Simulation summary

[HSE06] monoclinic ZrO₂ [P2₁/c], vacancy on the O sublattice, oxygen position with coordination number 4, net defect charge +2 (remark: a lower structure may have been missed; this charge state may not be the stable one): distance of the 4th nearest oxygen atom from the vacant lattice site = 2.47 Å